DFT results

SCAN run on Cd2SSe in Cm finished: electron effective mass m* = 0.12 m₀
GGA-PBEsol run on lead diiodide, freestanding sheet finished: electron effective mass m* = 0.25 m₀
PBE+D3(BJ) run on rhombohedral Al2TeSe in No. 160 (remark: doubtful) finished: electron effective mass m* = 0.40 m₀
r²SCAN run on orthorhombic InSc3N4 in No. 25, (001) in-plane biaxial strain of +2% (remark: doubtful) finished: electron effective mass m* = 0.78 m₀
GGA-PBE run on rhombohedral Al2CS in No. 160, (0001)-plane biaxial strain: -3.6%, cell clamped out of plane finished: electron effective mass m* = 0.32 m₀
r²SCAN run on orthorhombic InAlN2 in No. 33 finished: electron effective mass m* = 0.22 m₀
GGA-PBE run on orthorhombic Pb2TiSnO6 in No. 25 finished: electron effective mass m* = 0.61 m₀
r²SCAN+rVV10 run on paraelectric antimony sulfide iodide, +1.2% axial strain in the [010] direction finished: electron effective mass m* = 0.36 m₀
GGA-PBE run on Zr11VO24 in Pmm2, +2% biaxial strain in the (001) plane (remark: doubtful: the gap is so narrow that the bands may be inverted) finished: electron effective mass m* = 2.94 m₀
GGA-PBEsol run on trigonal GaAlAs2 in No. 156, (0001) in-plane biaxial strain of +3.6% finished: electron effective mass m* = 0.09 m₀
GGA-PBE run on phenacite-type germanium(IV) nitride, under uniaxial strain of +2% in the [0001] direction, other dimensions fixed finished: electron effective mass m* = 0.22 m₀
PBEsol+D3(BJ) run on HgZn2SeTe2 in I-4m2 finished: electron effective mass m* = 0.04 m₀